When Rh2Pt(100) (I4/mmm, no. 139) (6.8 Å thick layer) is calculated with mBEEF (remark: doubtful: it includes the strain energy of another functional's geometry), the surface energy σ is 2.2 J m⁻².
We ran r2SCAN+rVV10 on the (10-10) surface of Mg2NiSi (P63/mmc) (10.6 Å film) (remark: doubtful: it includes the strain energy of another functional's geometry) and found that its surface energy σ is 1.6 J m⁻².
When CaPd2GaGe(100) (P4/nmm, no. 129) (8.3 Å thick layer) is calculated with GGA-PBEsol, the surface energy σ is 1.1 J m⁻².
When Y2ZrAs3(110) (I4/mmm, no. 139) (11.2 Å thick layer) is calculated with mBEEF (remark: doubtful: it includes the strain energy of another functional's geometry), the surface energy σ is 0.5 J m⁻².
When Ti4CuBi2(101) (I4/mcm, no. 140) (6.5 Å thick layer) is calculated with MACE-MPA-0 (machine-learned potential), the surface energy σ is 1.3 J m⁻².
We ran r2SCAN+rVV10 on NiAgCu2Al6(11-20) (P3m1, no. 156) (4.1 Å thick layer) and found that its surface energy σ is 1.4 J m⁻².
We ran AM05 on TaPtCuZn(110) (F-43m, no. 216) (4.3 Å thick layer) (remark: doubtful: it includes the strain energy of another functional's geometry) and found that its surface energy σ is 2.2 J m⁻².
We ran r²SCAN on PdIn(100) (C2/m, no. 12) (12.2 Å thick layer) and found that its surface energy σ is 1.4 J m⁻².